First-principles data

- PdCuAuGa [Pmmm]: r2SCAN meta-GGA 4d orbital population per Pd atom (occupied states) 9.4, E_F-referenced center of mass of the occupied Pd 4d partial DOS -3.44 eV, 3d orbital population per Cu atom (occupied states) 9.8, E_F-referenced center of mass of the occupied Cu 3d partial DOS -2.84 eV, 5d orbital population per Au atom (occupied states) 9.6, E_F-referenced center of mass of the occupied Au 5d partial DOS -5.40 eV
- Mg5ZnIn2 [I4/mmm]: r2SCAN meta-GGA 3d orbital population per Zn atom (occupied states) 10, E_F-referenced center of mass of the occupied Zn 3d partial DOS -7.39 eV, 5s orbital population per In atom (occupied states) 1.4, E_F-referenced center of mass of the occupied In 5s partial DOS -5.50 eV, 5p orbital population per In atom (occupied states) 2.9, E_F-referenced center of mass of the occupied In 5p partial DOS -3.12 eV
- CaGe(SO4)3 [R3c]: r2SCAN meta-GGA 4s orbital population per Ge atom (occupied states) 0.6, VBM-referenced center of mass of the occupied Ge 4s partial DOS -10.24 eV, 4p orbital population per Ge atom (occupied states) 1.1, VBM-referenced center of mass of the occupied Ge 4p partial DOS -7.43 eV, 3p orbital population per S atom (occupied states) 1.2, VBM-referenced center of mass of the occupied S 3p partial DOS -6.17 eV
- YCu2As2O4Te2 [C2/m]: r2SCAN meta-GGA 4p orbital population per As atom (occupied states) 1.9, E_F-referenced center of mass of the occupied As 4p partial DOS -5.11 eV, 2p orbital population per O atom (occupied states) 4.9, E_F-referenced center of mass of the occupied O 2p partial DOS -4.47 eV, 5s orbital population per Te atom (occupied states) 1.8, E_F-referenced center of mass of the occupied Te 5s partial DOS -11.56 eV